Simulation summary

We ran optB88-vdW//r2SCAN+rVV10 on the reaction O-H* + Ru(EtCp)2 → O-Ru(EtCp)* + EtCpH (Ru(EtCp)2 = bis(ethylcyclopentadienyl)ruthenium) at a full inhibitor layer of aniline (bound by aniline + OH* → C6H6N* + H2O; 2.3 per nm²) on hydroxylated monoclinic ZrO2(-111), with 4.5 bridging OH per nm² (1.33 nm² cell) (remark: not checked against measurements; from a constrained structure, not a true saddle) and found that its apparent activation energy relative to the separated reactants is 0.60 eV, its barrier height measured from the adsorbed state is 1.81 eV and its shift of the transition-state energy by the inhibitor, inhibited less uninhibited surface, each at its best site is 0.07 eV. We ran DFT-PBEsol on TiN (Fm-3m) (under a constant hydrostatic tension of 2 GPa, in tension along [100], other stresses relaxed, stress and strain counted from the hydrostatic state) (remark: not checked against measurements; in r2SCAN an instability sets in before the peak) and found that its tensile σ_ideal (first true-stress peak) is 33.9 GPa and its engineering strain corresponding to the ideal tensile strength is 15 %.